First-principles data

Q: What does HSE06 on r²SCAN+rVV10 geometries give for Pmn21-HfO2 (polar orthorhombic) as a freestanding (010) slab 6 cation layers thick (indexing cell 3.4 Å × 5.1 Å × 3.8 Å, H2O uptake of 1 per 26 Å² per side) (remark: not checked against measurements; sensitive to the arrangement of H)?
A: The magnitude of the difference between its faces' vacuum levels is 0.01 eV and the change in ionisation energy from the bare film (from the bulk band edge, mean of both faces) is -1.71 eV.